Calculated properties

gaseous Ga(dmae), name: (2-dimethylaminoethoxo)gallium by G0W0@ωB97X-D3(BJ)//ωB97X-D3(BJ) => negative of the energy of occupied level 1 relative to vacuum, counted from the highest, degenerate levels grouped 7.9 eV
the reaction RhCl(PF3)2* → RhCl(PF3)* + PF3* on Rh(211) precovered with 7.3 CO per nm², 1.78 nm² cell by r2SCAN+rVV10//rev-vdW-DF2 (remark: the same calculation in rev-vdW-DF2 missed its lab check on clean surfaces' barriers; it may split as it lands; the slab's lower magnetic state isn't used) => activation barrier relative to the adsorbed reactant 0.08 eV